Pb2ZrSnO6 (space group #123) (P = 8 GPa) was studied in DFT (r2SCAN), where its effective mass of electrons equals 0.29 m_e.

Sc4In3YN8 (space group #6) (-0.8% equibiaxial strain in (001)) was studied in DFT (PBEsol) (remark: doubtful), where its effective mass of electrons equals 0.41 m_e.

HfSi3O8 (space group #3) (-0.75% equibiaxial strain in (001)) was studied in DFT (PBE), where its effective mass of electrons equals 0.90 m_e.

Within DFT (PBEsol), thortveitite-type scandium disilicate (-1% equibiaxial strain in (001)) is found to have an effective mass of electrons of 1.94 m_e.

Within DFT (PBE), Cs2RbTaO8 (space group #121) is found to have an effective mass of electrons of 1.28 m_e.

Within DFT (PBEsol), CdZn3S4 (space group #156) (-1.2% strain applied along the [1-100] axis) is found to have an effective mass of electrons of 0.16 m_e.

WMoS2Se2 (space group #187) was studied in PBE+D3(BJ), where its effective mass of electrons equals 0.50 m_e.

Within LDA (VWN), BaAlSiH (space group #156) (+1% (0001) biaxial strain, out-of-plane dimension fixed) is found to have an effective mass of electrons of 0.32 m_e.